Computed values

With r2SCAN+DMFT at 600 K with a fixed double counting, we obtain for Heusler Pd₂TiSn (double counting: fixed, bands: r2scan, kelvin: 600) a magnetic-ion contribution to the states at the poorer edge of the DMFT gap (0 if there is no gap or a wide band sets it) of 0.00 %.
Calculations on Na₃CrF₄ (space group Pm3̄m, #221) with r2SCAN+U yield a cell volume per atom of 12.8 Å^3/atom.
Calculations on PbY2ZrO6 (space group R3) with DFT-r2SCAN yield a formation energy from the elements of -3.23 eV/atom.
Calculations on ErNi2ScO5 (space group Cmcm) with r2SCAN+U yield a mass per unit volume of 7.07 g cm⁻³ and an energy relative to the most stable decomposition products of 64 meV per atom.
With r2SCAN+rVV10, we obtain for K3Mn5Al2Ge2O18 (space group C2/m) a B_0 of 114 GPa.
With DFT-r2SCAN, we obtain for Cu₃IrO₅ (space group P2/m, #10) a cell volume per atom of 11.0 Å^3/atom.
With DFT-r2SCAN, we obtain for Sr₃LaScAs₄ (space group Pnma, #62) a mass per unit volume of 4.45 g cm⁻³ and an E_coh of 4.22 eV/atom.
With DFT-r2SCAN, we obtain for Mn₂PdGa (space group I4/mmm, #139) a net magnetic moment μ of 0.00 μB/atom.
Calculations on Pd₂HfO₅ (space group Pm, #6) with DFT-r2SCAN yield a mass per unit volume of 8.27 g cm⁻³, an energy relative to the most stable decomposition products of 66 meV per atom, an E_coh of 5.27 eV/atom and a DOS at E_F of 0.10 per eV per atom.
With r2SCAN+rVV10, we obtain for TiP3N6 (space group Pca21) a calculated bandgap energy of 1.37 eV.
With r2SCAN+rVV10, we obtain for ordered Cd₀.₅Zn₀.₅SnSb₂ (space group I4̄, #82) a formation energy from the elements of -0.06 eV/atom.
Calculations on Ba₁₃Nb₆Mo₁₀O₄₈ (space group C2, #5) with DFT-PBEsol yield a net magnetic moment μ of 0.00 μB/atom.
With r2SCAN+U, we obtain for tetragonal MoO₂ a maximum local magnetic moment of 1.24 μB, a saturation magnetization of 0.67 T, a magnitude of the spin polarization at the Fermi level of 100 % and a ferromagnetic stabilization energy relative to the lowest competing magnetic order of 95.5 meV per magnetic atom.
With DFT-r2SCAN, we obtain for the Fe₇Al(411) surface (space group Im3̄m, #229) a γ_surf of 2.56 J m⁻².
With DFT-r2SCAN, we obtain for the (103) surface of Hf3SiO8 (space group I-42m) a γ_surf of 1.63 J m⁻².
With DFT-HSE06, we obtain for KNaMoO₂F₄ (space group P4/nmm, #129) a calculated bandgap energy of 3.34 eV.
Experimentally, AlPO4 (phase not stated) has an optical gap of 8.1 eV. With DFT-HSE06, we obtain for AlPO₄ (space group Pna2₁, #33) a calculated bandgap energy of 7.53 eV.
With a photovoltaic cell's simulation (drift-diffusion, with HSE06's gap and AMSET on r2SCAN's bands), we obtain for Ga₂₇As₂₅N₂ (space group P1, #1) a photovoltaic efficiency η in sunlight of 7.4 %, a FF under sunlight of 58 %, a J_sc/P_in under sunlight of 488 mA/W and an open-circuit voltage under solar illumination of 0.26 V.
With DFT-r2SCAN, we obtain for Y₂Zn₂O₅ (space group Pnma, #62) a mass per unit volume of 5.14 g cm⁻³, an energy relative to the most stable decomposition products of 84 meV per atom and an E_coh of 5.62 eV/atom.
With DFT-r2SCAN, we obtain for Rb₃Fe₂GaO₆ (space group P2₁, #4) a maximum local magnetic moment of 3.56 μB, a saturation magnetization of 0.00 T and a ferromagnetic stabilization energy relative to the lowest competing magnetic order of -413 meV per magnetic atom.
With DFT-PBEsol, we obtain for the Mo₃Fe(310) surface (space group Pm3̄n, #223) a γ_surf of 3.30 J m⁻².
With DFT-r2SCAN, we obtain for Zr₂MnB₆ (space group Pbam, #55) a cell volume per atom of 9.4 Å^3/atom.
With DFT-r2SCAN, we obtain for BaTi3Ga5 (space group C2/m) a net magnetic moment μ of 0.03 μB/atom.
With DFT-r2SCAN, we obtain for the Y₂Fe₃RhGe₄(112) surface (space group Ibam, #72) a γ_surf of 1.27 J m⁻².
Measurements on MnMoO4 (C2/m) find a formation enthalpy of -284.8 kcal/mol (298 K, solution calorimetry). With r2SCAN+U, we obtain for MnMoO₄ (space group I4₁md, #109) a formation energy from the elements of -1.98 eV/atom.
With DFT-r2SCAN, we obtain for ReRuIr₂ (space group P6̄m2, #187) a formation energy from the elements of -0.13 eV/atom.
In the lab, GaAs (F-43m) shows a surface energy of 0.76 J/m² ((110) face, fracture surface energy). Calculations on the SC16 GaAs(100) surface with DFT-r2SCAN yield a γ_surf of 0.55 J m⁻².
Calculations on the (105) surface of CuZnSiPSe2 (space group I-42d) with r2SCAN+rVV10 yield a γ_surf of 0.76 J m⁻².
With r2SCAN+rVV10, we obtain for MgCoCuZn₂As₃ (space group C2/m, #12) a cell volume per atom of 16.4 Å^3/atom.
With r2SCAN+rVV10, we obtain for CrBi₃As (space group P3, #143) a cell volume per atom of 28.3 Å^3/atom.
In the lab, MgS (rock-salt, Fm-3m) shows an electronic permittivity of 5.11. Calculations on MgS (space group I4/mcm, #140) with DFT-r2SCAN yield an electronic contribution to the dielectric constant from r2SCAN of 3.67.
With DFT-r2SCAN, we obtain for LaSn3Si3 (space group P-3) a mass per unit volume of 5.62 g cm⁻³, an energy relative to the most stable decomposition products of 36 meV per atom, an E_coh of 4.24 eV/atom and a DOS at E_F of 0.34 per eV per atom.